Calculated properties

We ran harmonic transition-state theory on optB88-vdW//rev-vdW-DF2 on CH$_4$(ads) → CH$_3$(ads) + H(ads) on Si-terminated NiSi$_2$(111) at a CH$_3$ precoverage of 5.2 nm⁻² (1.15 nm² cell) (remark: the same calculation in rev-vdW-DF2 missed its lab check on clean surfaces' barriers) and found that its 200 °C forward rate constant, log10(k/s⁻¹) is -8.1, its 300 °C forward rate constant, log10(k/s⁻¹) is -4.9, its 400 °C forward rate constant, log10(k/s⁻¹) is -2.7, its lg(k$_{rev}$/s⁻¹) at 300 °C, site-normalised, unit coverages is -3.2 and its log₁₀ of the reaction probability per gas-surface collision at 300 °C, without blocking by the layer is -15.7.
When the band of the symmetric Mo-O stretch of O bonded to Mo and Ni (one mode per cell) at the reacting site after the step MoO2Cl2 → MoO2Cl* + Cl* on adsorbate-free Ni(111) (0.8 nm² cell) is calculated with r2SCAN+rVV10 (remark: not checked against measurements; the product may have lower forms), the infrared band strength per cell for out-of-plane polarisation is 2.1 km/mol.
We ran rev-vdW-DF2 with HSE06 band edges on Ge on Bi's site in BiSbTe3 (P2/m) (an ordered alloy, with the pure elements as reservoirs) (remark: an unsure finite-size correction; not checked against measurements) and found that its defect formation energy E^f for a mid-gap Fermi level is 0.21 eV and its ground-state defect charge for E$_F$ − E$_V$ = E$_g$/2 is -1 e.
We ran transition-state theory on r2SCAN+rVV10 on the reaction In(CH3)3(g) → In(CH3)2* + CH3* (dissociative adsorption; In(CH3)2 goes to the Si rest atom and CH3 to the Si adatom) at an adatom and the nearest rest atom (bare Si and bare Si) on clean Si(111)-(2×2) with adatoms (1.54 nm² cell) (remark: this method missed its lab check on barriers) and found that its log10 k (s⁻¹) for barrier crossing from the adsorbed state, 400 °C is 12.1, its log10 k (s⁻¹) for barrier crossing from the adsorbed state, 600 °C is 12.2, its log10 k (s⁻¹) for barrier crossing from the adsorbed state, 800 °C is 12.2 and its log10 k (s⁻¹) for barrier crossing from the adsorbed state, 1000 °C is 12.3.